Computed values

Bi5HfLa3 (P6_3/mcm) | r2SCAN+rVV10 | Bader volume averaged over La sites 24.0 Å^3 | Bader volume averaged over Hf sites 17.3 Å^3 | Bader volume averaged over Bi sites 36.4 Å^3
UOCl2 (Pbam) | r2SCAN+U | CBM effective mass 35.00 m_e